First-principles data

According to DFT-PBEsol, a (100)-cut slab of HfTi2O (around 9 Å in thickness, indices relative to the ordered structure's axes, outermost Ti exchanged for Ge) has a work function Φ of 4.40 eV.

At the HISS level, the (001) surface of CuPSe (space group Pnma) (10.7 Å film) shows a work function Φ of 5.59 eV.

At the DFT-PBEsol level, the (10-10) face of CmCl3 (space group P6_3/m, No. 176) (d_slab = 19.1 Å) shows a largest local magnetic moment (spin contribution) of 6.676 μB.

At the DFT-PBEsol level, the (311) face of Mg3Ga (space group Pm-3m, No. 221) (d_slab = 11.7 Å) shows a DOS within ~0.2 eV of EF of 0.430 states/eV per atom.

According to DFT-HSE06, a (11-20) film of SrLaZn2Si2 (about 8 Å thick (on the ordered crystal's own axes), with Gd for the outermost La) has a magnetization M of 0.60 μB/atom.

According to DFT-HSE06, the (001) face of Sc2SiSe (space group Cmcm, No. 63) (d_slab = 3.7 Å) has a DOS within ~0.2 eV of EF of 0.729 states/eV per atom.

At the DFT-PBEsol level, a zinc substitutional on cadmium (Zn_{Cd}) in MgCdHg2Se4 (space group I-42m, No. 121) (1 of 4 replaced) shows a ΔE_sub of -0.13 eV.

At the DFT-PBEsol level, AuCu5AgIn2 (space group Cm) shows an E_form of 0.00 eV/atom.